Calculated properties

Q: What does rev-vdW-DF2//r²SCAN+rVV10 give for the etch step (*Ge)GeF3 + *Ge-F → *Ge + *Ge + GeF4(g) (GeF4 leaving, with a neighbour's F; once the site has reacted with 2 F2) on Si0.5Ge0.5(100)-(2×1), with one F on each dimer atom (1.22 nm² cell) (remark: r2SCAN+rVV10 missed its lab check on barriers; a higher saddle may lie on the way; one random arrangement of the alloy; the saddle covers only a later part of the step; the saddle covers only part of the step)?
A: The reverse activation barrier relative to the adsorbed products is 0.45 eV.

Q: What does HISS give for an undercoordinated C atom substituting for Si in the topmost layer and bonded only to three C near the boundary between SiO2 and the polar faces of 4H-SiC (model 4) (0.9 Å into the 4H-SiC from interface 1, the Si face, (0001), of 4H-SiC against SiO2, total charge -1, reaction: C-H → bare C + H in a nearby bond) (remark: one path at one site in one model; the bonds that change differ from those named; the products have a lower arrangement; the same calculation in HSE06 missed its lab check)?
A: The backward barrier is 1.48 eV.

Q: What does RPBE give for an As dangling bond (back-bonded to two Ga and one In) near the Al2O3/In0.5Ga0.5As(110) interface (1.1 Å into the In0.5Ga0.5As from interface 2, the lower (110) face of In0.5Ga0.5As against Al2O3, total charge 0, reaction: As-H → bare As + H on a nearby anion) (remark: one path at one site in one model; an end point may not be fully relaxed; the climb out of an intermediate well exceeds this barrier; more than one step, with one saddle converged; not checked against measurements)?
A: The backward barrier is 0.63 eV.

Task: estimate the RPBE//r²SCAN+rVV10 result for the etch step (*Ge)(*Si)(*SiCl)SiCl + Cl(g) → (*Si)(*SiCl)SiCl2 + *Ge• (Cl• breaking the Si-Ge back bond, from the Si side; Ge in place of one of the site's Si neighbours) on Si(100)-(2×1) surface with every surface dimer terminated by one Cl per atom (A = 1.18 nm² per surface cell) (remark: r2SCAN+rVV10 missed its lab check on barriers; its electronic state is in doubt; other bonds change too; semilocal DFT tends to lower or remove radicals' barriers; the etchant has already bound at the start; the path was followed in a higher electronic state; the saddle covers only part of the step; the saddle may be that of another motion).
Answer: barrier height for the reverse reaction 1.03 eV

Task: estimate the HSE06-D3(BJ)//r²SCAN+rVV10 result for the etch step (*O)SiF3 + HF(g) + MeOH(g) → *OH + CH3OH(g) + SiF4(g) (HF breaking the last Si-O back bond, with MeOH as the proton's relay; once the site has reacted with 2 HF) on SiO2 (amorphous, OH surface density 4.1/nm²) (at the Si atom initially coordinated to three F at 1.56, 1.57 and 1.57 Å and one O at 1.60 Å, breaking the 1.60 Å bond, 1.45 nm² supercell) (remark: r2SCAN+rVV10 missed its lab check on barriers; a higher saddle may lie on the way; a lower path may exist; one patch of a glass that a learned potential made; one site of one small amorphous model; the saddle covers only a later part of the step; the saddle covers only part of the step; the surface is metastable, as it has a lower form).
Answer: ΔE‡_rev (from an intermediate) 0.57 eV

Task: estimate the HSE06 result for a near-interface Si dangling bond with three Si back-bonds at Si2N2O/Si(001) (1.0 Å into the Si from interface 2, total charge 0, reaction: Si• + H2O → Si-OH + H) (remark: one path at one site in one model; the bonds that change differ from those named; the released atom ends up bonded, not free; not checked against measurements).
Answer: backward barrier 1.29 eV

Q: What does HSE06 give for a Si dangling bond back-bonded to two O atoms and one Si atom near the SiO2/Si0.75Ge0.25(110) interface (Si0.75Ge0.25 strained to Si) (1.4 Å into the amorphous SiO2 from interface 1, total charge 0, reaction: Si-F + H2O → Si-OH + HF) (remark: one path at one site in one model; an end point may not be fully relaxed; not checked against measurements)?
A: The backward barrier is 0.98 eV.

Q: What does r2SCAN give for a regular O atom near the interface of SiO2 on Si(110) (0.7 Å into the amorphous SiO2 from interface 1, total charge +1, reaction: H in a bond of the channel → H on the interface's O) (remark: one path at one site in one model; not checked against measurements)?
A: The backward barrier is 1.33 eV.

Q: What does r²SCAN+rVV10 give for the reaction BH3 → BH2* + H* (dissociative adsorption) on bare cubic TaN(100), distorted (lateral cell area of 1.54 nm²) (remark: this method missed its lab check on barriers; a structure isn't fully relaxed; its electronic state is in doubt; the ideal slab's distortion is peculiar to this cell)?
A: The reverse activation barrier E_a(rev) is 0.01 eV.

Q: What does HISS give for an N vacancy near the interface of SiO2 on the polar faces of GaN (0.7 Å into the GaN from interface 2, the N face, (000-1), of GaN against SiO2, total charge +1, reaction: among the atoms of the N vacancy + H2, a step that breaks Ga-H and Si-H and forms Ga-H and Si-H) (remark: one path at one site in one model; a more direct path may be much lower; the products have a lower arrangement; not checked against measurements)?
A: The backward barrier is 0.37 eV.

Q: What does r²SCAN+rVV10 give for the ligand transfer F* + SiCl4 → Cl* + SiFCl3, which hands Cl to a top Hf atom (originally bonded to 6 F; already with 2 Cl in place of as many F) on HfF4(100) surface (A = 1.52 nm² per surface cell) (remark: this method missed its lab check on barriers; other bonds change too)?
A: The reverse activation barrier relative to the adsorbed products is 1.45 eV.

Q: What does rev-vdW-DF2//r²SCAN+rVV10 give for the etch step *TaF + *F → TaF2(g) (the Ta is an adatom, and takes F from the terrace) on Ta(110) with 0.8×10¹⁴ F/cm² on its terrace (A = 1.23 nm² per surface cell) (remark: not checked against measurements; a higher saddle may lie on the way)?
A: The reverse activation barrier relative to the adsorbed products is 1.01 eV.

Q: What does r²SCAN+rVV10 give for the reaction O-Ga(NMe2)2* + H2O → O-Ga(NMe2)(OH)* + HNMe2 (co-reactant's ligand exchange; following O-H* + Ga(NMe2)3 → O-Ga(NMe2)2* + HNMe2; the grafted Ga is bonded to one O and one OH of the surface) on hydroxyl-covered β-Ga2O3(010) surface bearing 5.8 terminal and 5.8 bridging OH groups nm⁻² (lateral cell area of 1.37 nm²) (remark: this method missed its lab check on barriers; a higher saddle may lie on the way; the saddle covers only a later part of the step; the saddle covers only part of the step)?
A: The E_a,rev (from adsorbed products) is 0.52 eV.

Q: What does RPBE//r²SCAN+rVV10 give for the etch step CF3I(g) → CF3 (near the surface, with no covalent bond to it) + I (on 2 Ni) (CF3I breaking its C-I bond) on bare (100) facet of NiO (A = 1.38 nm² per surface cell) (remark: not checked against measurements; a structure isn't fully relaxed; its electronic state is in doubt; no Hubbard U; the product is barely a minimum)?
A: The barrier height for the reverse reaction is -0.03 eV.

Q: What does rev-vdW-DF2//r²SCAN+rVV10 give for the reaction N-H* + TiF4 → N-TiF3* + HF (first ligand exchange) on TiN(111), with a full layer of NH in the places of the next N (lateral cell area of 0.93 nm²) (remark: r2SCAN+rVV10 missed its lab check on barriers; a higher saddle may lie on the way; the saddle covers only a later part of the step; the saddle covers only part of the step)?
A: The E_a,rev (from adsorbed products) is 0.09 eV.

Task: estimate the HISS result for a Si dangling bond (backed by two Si and one Ge, a centre of the Pb family) near the interface of Si0.5Ge0.5(001)/SiO2 interface with Si0.5Ge0.5 pseudomorphically strained to Si (0.9 Å into the Si0.5Ge0.5 from interface 1, total charge 0, reaction: Si-H + H′2 → Si-H′ + HH′) (remark: one path at one site in one model; the products have a lower arrangement; the same calculation in HSE06 missed its lab check).
Answer: backward barrier 2.60 eV and reaction energy 0.10 eV

Task: estimate the HSE06-D3(BJ)//r²SCAN+rVV10 with a CCSD(T) cluster correction result for the etch step (*N)3SiF + HCl(g) → (*N)2SiClF + *NH (HCl breaking the Si-N back bond) on amorphous Si3N4 with 4.3 NH2 and 4.3 NH per nm² (at the Si that starts bonded to F at 1.61, N at 1.74, N at 1.74 and N at 1.75 Å, whose 1.74 Å bond breaks, 1.16 nm² cell) (remark: r2SCAN+rVV10 missed its lab check on barriers; a higher saddle may lie on the way; its edge-sharing tetrahedra may be unusually reactive; one patch of a glass that a learned potential made; one site of one small amorphous model; the saddle covers only a later part of the step; the saddle covers only part of the step; the surface is metastable, as it has a lower form).
Answer: backward barrier 1.87 eV

Q: What does rev-vdW-DF2//r²SCAN+rVV10 give for the reaction OH* + CF3COOH → O2CCF3* + H2O (surface group's replacement) on hydroxylated monoclinic HfO2(-111) surface with terminal and bridging OH densities of 2.3 and 2.3 nm⁻², respectively (lateral cell area of 1.31 nm²) (remark: not checked against measurements; a barrierless path may exist; a higher saddle may lie on the way; the saddle covers only a later part of the step; the saddle covers only part of the step; the saddle may be that of another motion)?
A: The E_a,rev (from adsorbed products) is 0.32 eV.

Task: estimate the HSE06-D3(BJ)//r²SCAN+rVV10 result for the etch step CCl4(g) → CCl3 (on 2 Ga) + Cl (on 1 Ga), where the CCl3 is held only through its Cl, with no bond from its C to the surface (CCl4 breaking its C-Cl bond) on unpassivated GaN(10-10) surface (0.99 nm² slab model) (remark: not checked against measurements; a far lower form of the product probably exists; a structure isn't fully relaxed; the path was followed in a higher electronic state).
Answer: backward barrier 0.71 eV

Task: estimate the RPBE//r²SCAN+rVV10 result for the etch step Cl2(g) → Cl (on 1 O and 1 Ti) + Cl (on 1 Ti), with the surface's Ti-O parted (Cl2 breaking its Cl-Cl bond) on bare anatase TiO2(001) (A = 1.28 nm² per surface cell) (remark: not checked against measurements; a higher saddle may lie on the way; a lower path may exist; the saddle covers only a later part of the step; the saddle covers only part of the step; the surface is metastable, as it has a lower form).
Answer: barrier height for the reverse reaction 0.27 eV

Task: estimate the r2SCAN result for a near-interface Si dangling bond with three Si back-bonds at HfO2/Si(001) (0.6 Å into the Si from interface 1, the upper (001) face of Si against HfO2, total charge 0, reaction: Si• + NH3 → Si-NH2 + H) (remark: one path at one site in one model; the bonds that change differ from those named; the released atom ends up bonded, not free; the products have a lower arrangement; not checked against measurements).
Answer: backward barrier 0.81 eV

Q: What does r2SCAN give for a Si dangling bond (backed by three Si) near the interface of Al2O3 on Si(001) (0.5 Å into the Si from interface 2, the lower (001) face of Si against Al2O3, total charge +1, reaction: Si-H → bare Si + H in a nearby bond) (remark: one path at one site in one model; the same calculation in HSE06 missed its lab check)?
A: The backward barrier is 0.65 eV.

Q: What does r²SCAN+rVV10 give for the reaction Cu(acac)2 → Cu(acac)* + acac* (dissociative adsorption) on bare W(110) (1.13 nm² cell) (remark: this method missed its lab check on barriers; a higher saddle may lie on the way; a lower path may exist; crowded by its periodic images; other bonds change too; the saddle covers only a later part of the step; the saddle covers only part of the step)?
A: The reverse activation barrier E_a(rev) is 1.37 eV.

Q: What does LC-ωPBE give for a near-interface Si dangling bond with three Si back-bonds at HfSiO4/Si(001) (0.5 Å into the Si from interface 2, the lower (001) face of Si against HfSiO4, total charge 0, reaction: Si• + H2O → Si-OH + H) (remark: one path at one site in one model; the released atom ends up bonded, not free; an end point may not be fully relaxed; more than one step, with one saddle converged; not checked against measurements)?
A: The backward barrier is 1.23 eV.

Task: estimate the r²SCAN+rVV10 result for the reaction ZnEt2 → ZnEt* + Et* (dissociative adsorption) on monolayer MoS2, with one top S in 16 missing (lateral cell area of 1.40 nm²) (remark: this method missed its lab check on barriers; a structure isn't fully relaxed).
Answer: reverse activation barrier E_a(rev) 0.03 eV